First-principles data

| Formula | Space group | System | Functional | Remark | Result |
|---|---|---|---|---|---|
| Al6PN5 | Cm | - | HSE06@PBE | - | calculated electronic band gap 2.51 eV |
| Zn₅SSe₂Te₂ | R3m, No. 160 | - | AM05 | doubtful: it includes the strain energy of another functional's geometry | formation energy -0.44 eV/atom |
| MoSTe | P-3m1, No. 164 | Te-site Se, 1 in 8 | PBE+D3(BJ) | - | a 3.304 Å; lattice parameter c 12.91 Å; ⟨d⟩ from the doped site to its 3 NNs 2.534 Å; volumetric strain based on volume per atom -1.101 % |
| CdSiMoO6 | P312 | neutral Mo interstitial, 27-atom cell, from the pure elements | r²SCAN | doubtful: it includes the strain energy of another functional's geometry | formation energy 1.51 eV |